DFT results

Crystal  Symmetry  Case  Method  Remark  Result
CuNi$_{4}$Ta  F$\bar{4}$3m  substitutional Al on the Ni site ($\mathrm{Al_{Ni}}$), 1 out of 16  GGA-PBEsol  -  density of states within about 0.4 eV of the Fermi level 0.704 states/eV per atom
CuPdSc  Cmcm  neutral Sc-on-Cu antisite defect ($\mathrm{Sc_{Cu}}$), 36-atom supercell  r²SCAN  -  density of states within about 0.4 eV of the Fermi level 0.588 states/eV per atom
Cu6Zn  R-3  Li substituting for Zn, 1 in 4  HSE  -  density of states within about 0.4 eV of the Fermi level 0.235 states/eV per atom
ScCoSn4  Fmmm  Fe substituting for Co, 1 in 4  r2SCAN+rVV10  doubtful: the cells may be in different spin or electronic states, so their differences needn't come from the stated change  density of states within about 0.4 eV of the Fermi level 0.483 states/eV per atom
Pd$_{12}$PtCuTa$_{2}$  I4/mmm  -  HSE  -  density of states within about 0.4 eV of the Fermi level 0.374 states/eV per atom
ZrSc$_{2}$Ba$_{3}$O$_{9}$  P$\bar{3}$m1  substitutional Lu on the Sc site ($\mathrm{Lu_{Sc}}$), 1 out of 4  HSE  -  density of states within about 0.4 eV of the Fermi level 0.643 states/eV per atom
Mo$_{3}$Cs$_{2}$As$_{3}$  P$\bar{6}$m2  substitutional P on the As site ($\mathrm{P_{As}}$) (site 2 of 2), 1 out of 12  BEEF-vdW  -  density of states within about 0.4 eV of the Fermi level 0.556 states/eV per atom
ZnSc$_{6}$Sb$_{2}$  P$\bar{6}$2m  -  r²SCAN  -  density of states within about 0.4 eV of the Fermi level 1.140 states/eV per atom
Hf5Zr7Fe2Ni2  C2  -  SOGGA  -  density of states within about 0.4 eV of the Fermi level 1.056 states/eV per atom; spin polarisation near the Fermi level -1.50 %; largest spin moment on one atom 0.368 μB
Li2PdSb  F-43m  neutral Pd-on-Li antisite (next to 4 Li and 4 Pd), 32-atom cell  WC  -  density of states within about 0.4 eV of the Fermi level 0.334 states/eV per atom
A15 IrMo$_{3}$  -  -  HISS  -  density of states within about 0.4 eV of the Fermi level 0.788 states/eV per atom
CaPd2Ag4  I4/mmm  neutral Pd vacancy, 28-atom cell  optB86b-vdW  -  density of states within about 0.4 eV of the Fermi level 0.342 states/eV per atom